{"compound": "methylated a-SiO2 (SiOCH model) with 2.8 Si-CH3 and 1.4 OH per nm²", "system": "reaction O-H* + Ru(tmm)(CO)3 → O-Ru(CO)3(tmm·H)* (Ru(tmm)(CO)3 = tricarbonyl(trimethylenemethane)ruthenium) at a full inhibitor layer of (dimethylamino)dimethyl(octyl)silane (bound by SiMe2(nOct)(NMe2) + H* → SiC10H23* + C2H7N; 0.7 per nm²), 1.45 nm² slab cell, gas phase at 10 Pa", "method": "transition-state theory on rev-vdW-DF2//r2SCAN+rVV10", "remark": "not checked against measurements; one patch of a glass that a learned potential made; the product can fall back, so it assumes a further step that takes 1 s; the slab may have a lower form; with estimated vibrations", "log10(r_net / s⁻¹) per site at 150 °C, competing reactions neglected": -31.9, "log10(r_net / s⁻¹) per site at 250 °C, competing reactions neglected": -28.5, "log10(r_net / s⁻¹) per site at 350 °C, competing reactions neglected": -26.2}